First-principles data

At the r2SCAN meta-GGA level, triclinic MnCuPO₅ in P1̄, no. 2 shows a volume per atom of 11.1 Å^3/atom. At the r2SCAN meta-GGA level, tetragonal Ga₅Pd in I4/mcm, no. 140 (+6.75% shear strain between [110] and [001]) shows a density of states within about 0.4 eV of the Fermi energy of 0.249 states/eV per atom, an E(ε) − E(0) of 8.419 meV per atom and a shear stress τ of 2.323 GPa. At the HSE06+D3(BJ) level, monoclinic Pt₂SnSTe₄Se in Cm, no. 8 (+4.5% shear strain between [001] and [010]) shows a density of states within about 0.2 eV of the Fermi energy of 0.101 states/eV per atom. According to LC-ωPBE, tetragonal CdGdAsO in P4/nmm, no. 129 (on the lattice of GdZnAsO) (remark: doubtful: the k-points may have missed a band edge, or a crossing of bands) has a theoretical Eg of 6.17 eV.